Q: What does PBEsol on r²SCAN geometries give for dissolved Sb in Ir in Fm-3m (remark: the same calculation in r2SCAN missed its lab check on differences between solutes)?
A: The activation energy for vacancy-mediated diffusion at equilibrium, referenced to the most stable site is 4.06 eV.

Task: estimate the PBEsol on r²SCAN geometries result for Mg solute in hexagonal Hf (hafnium) in P63/mmc (remark: the same calculation in r2SCAN missed its lab check on differences between solutes).
Answer: activation energy for vacancy-mediated diffusion at equilibrium, referenced to the most stable site 3.22 eV

Task: estimate the PBEsol on r²SCAN geometries result for Hf solute in hexagonal Re (rhenium) in P63/mmc (remark: the same calculation in r2SCAN missed its lab check on differences between solutes).
Answer: activation energy for vacancy-mediated diffusion at equilibrium, referenced to the most stable site 4.72 eV